CN2NbTa2 (Ama2) was studied in DFT (PBEsol), where its B0 equals 304 GPa. Within PBE0+SOC, ordered Mg0.5Zn0.5S0.75Te0.25 (Amm2) is found to have a B0 of 58 GPa. Within DFT (PBEsol), LiPtIn2 (Fm-3m) is found to have a B0 of 99 GPa. Within DFT (PBEsol), BaRhSnGe2 (I4mm) is found to have a B0 of 83 GPa. Al4SrY (I-4m2) was studied in DFT (PBEsol), where its B0 equals 58 GPa. Within vdW-DF-cx, Li4IClBr2 (I-4) is found to have a B0 of 18 GPa. AgIrSc2 (Fm-3m) was studied in r2SCAN meta-GGA, where its B0 equals 132 GPa. GeNbTi (P-62m) was studied in MACE-MPA-0 (machine-learned potential), where its B0 equals 184 GPa. Within DFT (PBEsol), AgLa2Si (Fm-3m) is found to have a B0 of 64 GPa. IrTi (Cmmm) was studied in GAM, where its B0 equals 211 GPa. CGa2Ti6 (P4/mmm) was studied in DFT (PBEsol), where its B0 equals 142 GPa. Within DFT (PBEsol), Na3Sr3Zn3Bi2As (Imm2) is found to have a B0 of 30 GPa. Within PET-MAD-S 1.6 (machine-learned potential), Ag6F8Sr (R-3) is found to have a B0 of 62 GPa. CuMg4Sc4Zn (Cmmm) was studied in HSE06 hybrid DFT, where its B0 equals 56 GPa. Within r2SCAN meta-GGA, Ca2Bi3 (Immm) is found to have a B0 of 41 GPa. Within PET-MAD-S 1.6+D3(BJ) (machine-learned potential), AgFrHgS2 (I-4m2) is found to have a B0 of 32 GPa. Within DFT (PBEsol), As5Ga3In3Sb (Pmm2) is found to have a B0 of 58 GPa. Within DFT (PBEsol), Ag2BeI4 (I-42m) is found to have a B0 of 18 GPa. Within MACE-MPA-0+D3(BJ) (machine-learned potential), Ca3Sb2S4Te2 (R-3m) is found to have a B0 of 46 GPa. Mg4PbSe5 (Imm2) was studied in DFT (PBEsol), where its B0 equals 43 GPa. Within r2SCAN meta-GGA, ordered Sr0.5Ca0.5Sb2 (P-1) is found to have a B0 of 35 GPa. Within DFT (PBEsol), AlMoNbTi (P4mm) is found to have a B0 of 163 GPa. Ge4IrPt3Ti4 (P-43m) was studied in DFT (PBEsol), where its B0 equals 170 GPa. InO4Zn3 (I-42m) was studied in DFT (PBEsol), where its B0 equals 129 GPa.